{"compound": "Sc8InGaAl2N12", "space_group": "P-1", "method": "DFT (r2SCAN)", "a [angstrom]": 6.282, "lattice parameter b [angstrom]": 6.283, "lattice parameter c [angstrom]": 8.209}